{"compound": "BaRhZn2", "space_group": "R-3m", "method": "HSE06", "single-crystal elastic constant C33 [GPa]": 81.70, "single-crystal elastic constant C44 [GPa]": 8.86, "Poisson's ratio (Voigt–Reuss–Hill average)": 0.374, "polycrystalline longitudinal elastic wave velocity vl [km s⁻¹]": 3.421, "vt (polycrystal) [km s⁻¹]": 1.534, "Debye temperature ΘD from the average sound velocity [K]": 178.8}
{"compound": "CaLa₂ZrO₆", "space_group": "R3, No. 146", "method": "HSE06", "conduction-band effective mass [m_e]": 0.73}